Computed values

When a (110)-oriented surface of TiNbMnRu (P4mm) (film thickness 6.4 Å) is calculated with DFT (PBEsol), the net magnetic moment is 0.23 μB per atom.